First-principles data

## amorphous InGaZnO4 (cooled at 270 K/ps), In atom (bonded to 6 O; 2.67 Å from the defect) at an O vacancy holding two H (charge 0; as two H on metals; the missing O was bonded to 2 In, 1 Ga and 1 Zn; nearest metals Ga at 1.8 Å, In at 2.2 Å, In at 2.3 Å, Zn at 2.3 Å and In at 3.6 Å)
LAK on r2SCAN geometries results
remark: such values missed their lab check, which had only other elements; a learned potential made the glass
nuclear quadrupole interaction constant C_Q(¹¹⁵In): -373 MHz